Calculated properties

SnI₂ in Cmc2₁ / optB86b-vdW / density: 5.01 g/cm^3 [measured: SnI2 (C2/m): density = 5.28 g/cm³ (298 K)]